Crystal; Space group; Theory; Remark; Result
NaGaCl4; I-4, No. 82; G0W0 with spin-orbit coupling; -; computed band gap 7.78 eV
LaIrIn5; P4/mmm, No. 123; PBEsol; -; resistivity at 300 K of a square wire 8 nm wide 26.6 μΩ cm
BaBiPoTe2; P4/nmm; r2SCAN+rVV10; -; "density 7.32 g/cm³; energy above competing phases 44 meV/atom; cohesive energy 3.35 eV/atom; states at Fermi level 0.32 per eV per atom"
YNi4P2; P42/mnm; r2SCAN+rVV10, from the Fermi surface; -; mean plasma frequency 2.70 eV
K4RhPdC4; P-3m1, No. 164; r2SCAN+rVV10; -; net moment 0.10 μB per atom
La3BiN; Pm-3m, No. 221; linear response in PBEsol; -; electron-phonon coupling λ 0.84
Ni2SnP; Pnma, No. 62; PBEsol, Reuss's bound at 300 K; -; Reuss bulk modulus at 300 K by PBEsol 135.8 GPa
ThBe2H2; P-3m1; r²SCAN; -; resistivity at 300 K 21.2 μΩ cm
RbCdSbTe3; Cmc21, No. 36; r2SCAN+rVV10; -; "density 5.55 g/cm³; energy above competing phases -6 meV/atom; cohesive energy 2.67 eV/atom"
Heusler Ru2FeSn; -; r²SCAN; -; energy of formation -0.10 eV per atom
LuBiSe; P4/nmm; r2SCAN+rVV10; -; "density 9.97 g/cm³; energy above competing phases 161 meV/atom; cohesive energy 4.49 eV/atom; states at Fermi level 0.07 per eV per atom"
SrRh2P2; I4/mmm, No. 139; r²SCAN; -; "share of sunlight that a flat surface absorbs 50 %; plasmonic quality −ε1/ε2 at 532 nm 0.00; reflectance at 532 nm 36 %; transmittance of daylight through a film 10 nm thick 41 %; contrast of the reflectance between polarisations at 532 nm 10 points; ratio of the second-greatest to the greatest of the three principal plasma energies 1"
NaC4N3; R-3c, No. 167; r²SCAN; -; net moment 0.00 μB per atom
LiBI4; I-4; r2SCAN+rVV10; without LO-TO splitting; top optical phonon 506 cm⁻¹
BaLaTl2; Fm-3m; PBE; -; "density 8.01 g/cm³; energy above competing phases 73 meV/atom; cohesive energy 2.88 eV/atom; states at Fermi level 1.29 per eV per atom"
BaTh2C6; C2/m, No. 12; vdW-DF3-opt2; -; "density 7.32 g/cm³; energy above competing phases 101 meV/atom; states at Fermi level 0.38 per eV per atom"